DFT results

Formula  Case  Functional  Remark  Classical thermal barrier for electron capture from the 1D configuration-coordinate model, starting charge state 0 [eV]  Marcus barrier for electron capture in charge state 0 [eV]
baddeleyite-type hafnium(IV) oxide  sulfur–vacancy defect pair (S_O–v_O), on the O site with 3 Hf neighbours at a mean 2.08 Å and the O site with 3 Hf neighbours at a mean 2.08 Å, net spin 0 μB at charge 0 and 1 μB at charge -1, in a metastable form at charge 0  DD-r²SCAN  one charge is never the lowest (negative U); from an extrapolated curve; such barriers missed their lab check, and real ones can be far lower  0.00  0.01